First-principles data

Formula; Symmetry; Method; Reflectance (450 nm) [%]; Reflectance (550 nm) [%]; Reflectance (633 nm) [%]; Reflectance (650 nm) [%]
hexagonal RhScP; P-62m, hexagonal; DFT (r2SCAN); 45; 43; 45; 46
orthorhombic Ru3NbZr2; Cmmm, orthorhombic; DFT (r2SCAN); 54; 53; 54; 54
hexagonal ZnAuSc4C2; P-6m2, hexagonal; DFT (r2SCAN); 48; 50; 47; 45
trigonal SnBa3Sb2O9; P-3m1, trigonal; DFT (r2SCAN); 4; 5; 12; 12
monoclinic Nb5ScC3; C2/m, monoclinic; DFT (r2SCAN); 49; 50; 51; 51
orthorhombic La3Si5; Cmcm, orthorhombic; DFT (r2SCAN); 47; 46; 46; 46
hexagonal Au2Ag3La3; P-62m, hexagonal; DFT (r2SCAN); 46; 54; 56; 56
tetragonal ZnSc2YO; P4/mmm, tetragonal; DFT (r2SCAN); 53; 54; 55; 56
monoclinic Al2Ba3Sb4; C2/m, monoclinic; r²SCAN+rVV10; 41; 39; 39; 39
BaNbS4; C2/c; r²SCAN+rVV10; 24; 23; 25; 25
monoclinic ordered Y2SbTe0.5Se0.5; P2/m, monoclinic; r²SCAN+rVV10; 32; 29; 24; 23
orthorhombic Ni3Te2; Ibam, orthorhombic; DFT (r2SCAN); 48; 55; 59; 60
orthorhombic AgPd5As2; Immm, orthorhombic; DFT (r2SCAN); 46; 57; 63; 63
monoclinic Sn4In4Mg3; C2/m, monoclinic; DFT (r2SCAN); 82; 80; 79; 80
monoclinic SnAgBa2; P21/m, monoclinic; DFT (r2SCAN); 41; 42; 41; 41
ScMgInGa; Pmmm; DFT (r2SCAN); 61; 65; 64; 64